Computed values

(001)-oriented polar orthorhombic Hf0.5Zr0.5O2 (space group Pca2_1) between short-circuited oxygen-terminated IrO2(100) electrodes, 8 cation planes thick, ordered alloy, rutile IrO2 strained to fit the film, abrupt single-domain model, polarization counted from cubic fluorite, with 1/2 O added for each outermost cation at its top interface, polarized toward the top interface, reached by spontaneous reversal from the opposite polarity, at the interface that the polarization points away from by r2SCAN+rVV10 (remark: not checked against measurements; the film reconstructed here) => areal density of O(film)–Ir(electrode) contacts 7.6 per nm², length of the shortest contact between oxygen in the film and iridium in the electrode 1.85 Å, mean contact distance between the film's oxygen and the electrode's iridium atoms 1.94 Å, areal density of Hf(film)–O(electrode) contacts 5.0 per nm², length of the shortest contact between hafnium in the film and oxygen in the electrode 2.15 Å, mean contact distance between the film's hafnium and the electrode's oxygen atoms 2.37 Å